Simulation summary

Crystal, Symmetry, Case, Method, Surface energy [J/m²]
orthorhombic Mg7Zn8In5N5S15 (010), Pmc21, -, DFT (r2SCAN), 0.61
orthorhombic Zr3P (021), Cmcm, -, DFT (r2SCAN), 1.83
ZrTi2W2AlC4, P63/mmc, (20-23) surface, DFT (r2SCAN), 2.46
orthorhombic InAlN2 (100), Pna21, -, DFT (r2SCAN), 1.85